DFT results

r²SCAN run on monoclinic HfO2 (P21/c), Re on Hf's site, net spin 2 μB at charge +1 and 3 μB at charge 0 (remark: a lower electronic state was found; such values missed their lab check) finished: emission width at 0 K (electron capture at charge +1) = 0.54 eV